DFT results

* monoclinic KCoSnO4 in P2/m: r²SCAN+U average K Bader charge 0.87 e, average Co Bader charge 1.46 e, average Sn Bader charge 2.51 e, average O Bader charge -1.21 e
* trigonal CoRe2O8 in P-3m1: r²SCAN+U+rVV10 average Co Bader charge 1.59 e, average Re Bader charge 2.97 e, average O Bader charge -0.94 e